1. tetragonal Sc2BiO2 [I4/mmm]: HSE06 DOS near E_F (about ±0.2 eV) 0.099 states/eV per atom
2. tetragonal Hf2VPt [P4/mmm], (110) face, 4.6 Å film: vdW-DF2 work function Φ 4.22 eV
3. phi-AgIn2 [I4/mcm], Hf substituting for In, 1 in 16: r²SCAN+D3(BJ)-ATM+SOC (remark: doubtful: it includes the strain energy of another functional's geometry) substitution energy 0.46 eV
4. tetragonal IrCoGa2 [P4/mmm], Rh_Co defect, 1 in 8: PET-OMat-S (machine-learned potential) substitution energy -0.67 eV
5. hexagonal Sc2NS [P63/mmc]: HSE06 DOS near E_F (about ±0.2 eV) 0.330 states/eV per atom
6. tetragonal Pd4NiPt4 [I4/mmm]: PBEsol+DMFT largest paramagnetic-state d-shell local moment at long times 0.454 Bohr magnetons, largest instantaneous d-shell magnetic moment 1.058 Bohr magnetons, quasiparticle mass renormalisation 1.234
7. monoclinic ordered InTe0.75S0.25 [Pm]: r²SCAN (remark: doubtful: it relaxed to a cell whose proportions differ from the given one's by over 8%) formation enthalpy -0.46 eV per atom
8. tetragonal AuAsO4 [I-4], (100) face, 6.0 Å film: PBEsol+D3(BJ) (remark: doubtful: it includes the strain energy of another functional's geometry) surface formation energy 0.50 J/m^2
9. rhombohedral BaMoF6 [R-3m], (11-20) face, 11.2 Å film: HISS calculated band gap 2.90 eV
10. monoclinic Au6AgIn2Sb [Cm], V_Au^× defect (next to 1 Ag, 5 Au, 3 In and 1 Sb), 30-atom cell: AM05 DOS near E_F (about ±0.4 eV) 0.320 states/eV per atom
11. TiTaNbRh [P4mm]: PBEsol (remark: without LO-TO splitting) highest optical phonon frequency at Γ 274 1/cm
12. cubic PdIn [P213]: PBEsol (remark: doubtful) DOS near E_F (about ±0.2 eV) 0.283 states/eV per atom
13. W2BC2 [Imm2]: N12 formation enthalpy 0.34 eV per atom
14. triclinic Ag3AuAl4S2Te6 [P1]: PBEsol volume per atom 27.2 Å^3/atom
15. monoclinic MgBi2 [C2/m], (100) face, 10.2 Å film: PBEsol surface formation energy 0.45 J/m^2
16. monoclinic ordered Sn0.5Ge0.5Se2 [P21/m], sheet, 1 layer: HSE06+D3 CBM depth below vacuum 5.35 eV
17. trigonal K2CuIrH6 [P-3m1], (11-20) face, 11.3 Å film: r²SCAN+D3(BJ) E_vac − E_VBM 3.38 eV
18. Ti3Nb3GeSi2 [P-62m]: PBEsol DOS near E_F (about ±0.2 eV) 0.832 states/eV per atom, polycrystalline shear modulus in the Voigt-Reuss-Hill approximation 87.80 GPa, polycrystalline Young's modulus (Hill) 226.1 GPa, elastic modulus C11 290.5 GPa, elastic modulus C12 112.0 GPa, elastic modulus C13 136.7 GPa
19. monoclinic Ca3Ni7Si2 [C2/m]: PBEsol a-axis lattice constant 8.863 Å, unit cell dimension b 5.123 Å, c 8.130 Å
20. monoclinic RhCuSe4 [P2/m], (100) face, 14.4 Å film: HSE06 calculated band gap 0.00 eV
21. cubic Ti3Zn2N [P4132]: r²SCAN formation enthalpy -0.83 eV per atom
22. orthorhombic Zn2ZrGe2 [Cmcm], (001) face, 7.6 Å film: r²SCAN DOS near E_F (about ±0.2 eV) 0.406 states/eV per atom
23. monoclinic Sc4Te4Se [C2/m], (110) face, 15.1 Å film: SG4 DOS near E_F (about ±0.2 eV) 0.530 states/eV per atom
24. ScTl2BiS4 [P2/m], Pb substituting for Bi, 1 in 4: r²SCAN+SOC substitution energy 0.24 eV